Computed values

SrAgAs (space group P63/mmc, hexagonal) | HSE | calculated direct gap Eg^dir: 0.34 eV | density: 5.98 g/cm^3